Calculated properties

r2SCAN meta-GGA run on Cu3VTeS3 in R3m finished: average electron effective mass = 2.20 m_0
HSE06 hybrid DFT run on TlCuSbBr6 in C2 finished: highest Cu on-site moment magnitude within atom-centered spheres = 0.57 Bohr magnetons
r2SCAN meta-GGA run on La3WO6(BO3) in P63 finished: EFG Vzz (B) = 2.68 ×10²¹ V/m², B-site field-gradient asymmetry parameter = 0.00, magnitude of e²qQ/h at the B site = 2.63 MHz, highest zero-field quadrupole resonance frequency of the B nuclei = 1.32 MHz
r2SCAN+U+rVV10 run on NaFe3Cl12 in R3c finished: electronic DOS at the Fermi energy = 0.48 per eV per atom
r2SCAN meta-GGA run on Ba3AuAl4 in Pmmn finished: average Bader charge of Ba = 1.17 e, average Bader charge of Au = -2.23 e, average Bader charge of Al = -0.32 e
r2SCAN meta-GGA run on KNd(CO3)2 in Pmn21 finished: density = 3.73 g/cm^3
r2SCAN+U run on Ba2NiPdO5 in Cmc21 finished: net spin moment = 0.29 μ_B/atom
r2SCAN meta-GGA run on KInAs2O7 in P-1 finished: 11 component of the elastic stiffness tensor in Voigt notation = 67.4 GPa, 12 component of the elastic stiffness tensor in Voigt notation = 23.4 GPa, 13 component of the elastic stiffness tensor in Voigt notation = 32.3 GPa, 22 component of the elastic stiffness tensor in Voigt notation = 82.9 GPa, 23 component of the elastic stiffness tensor in Voigt notation = 10.9 GPa, 33 component of the elastic stiffness tensor in Voigt notation = 68.2 GPa
r2SCAN+rVV10 run on Ca2Al(OH)6I·2H2O in P1 finished: magnitude of e²qQ/h at the I site = 105 MHz, highest zero-field quadrupole resonance frequency of the I nuclei = 31.0 MHz
r2SCAN+U run on K2Mn(SO4)F3 in P21/c finished: shear modulus = 13.5 GPa, Young modulus = 35.7 GPa, lateral contraction ratio ν = 0.32, density = 2.88 g/cm^3, bulk modulus = 33.0 GPa, universal anisotropy index A^U = 0.44 [observed: K2Mn(SO4)F3 (Pbcn): density 2.87 g/cm³ (single crystal, X-ray density)]
r2SCAN meta-GGA run on ScFe2Si2 in Pbcm finished: 11 component of the elastic stiffness tensor in Voigt notation = 330 GPa, 12 component of the elastic stiffness tensor in Voigt notation = 84.9 GPa, 13 component of the elastic stiffness tensor in Voigt notation = 28.1 GPa, 22 component of the elastic stiffness tensor in Voigt notation = 334 GPa, 23 component of the elastic stiffness tensor in Voigt notation = 56.4 GPa, 33 component of the elastic stiffness tensor in Voigt notation = 323 GPa
r2SCAN meta-GGA run on V13Mo2 in P-1 (remark: metallic, and in good metals electrons carry most of the heat) finished: ratio of bulk to shear moduli (K/G) = 3.00, longitudinal wave speed cL = 5.90 km/s, transverse wave speed cT = 2.83 km/s, average elastic wave velocity vm = 3.19 km/s, Debye temperature = 396 K, κph,min = 1.1 W m⁻¹ K⁻¹
r2SCAN meta-GGA run on Sr3La4O9 in Cc finished: hole eff. mass (b direction) = 1.5 m_0, hole effective mass at 6° from the normal to the ab plane = 12 m_0, hole eff. mass (6° from a) = 25 m_0
r2SCAN meta-GGA run on Cu3Ge in Fm-3m (remark: elastically unstable) finished: 11 component of the elastic stiffness tensor in Voigt notation = 136 GPa, 12 component of the elastic stiffness tensor in Voigt notation = 142 GPa, 44 component of the elastic stiffness tensor in Voigt notation = 81.6 GPa
r2SCAN meta-GGA run on Y2PdSi in Amm2 finished: average Bader charge of Y = 1.65 e, average Bader charge of Pd = -1.70 e, average Bader charge of Si = -1.60 e
r2SCAN meta-GGA run on Y(OH)2F in P21/m finished: hole eff. mass (b direction) = 1.3 m_0, hole effective mass at 18° from the normal to the ab plane = 3.1 m_0, hole eff. mass (18° from a) = 6.5 m_0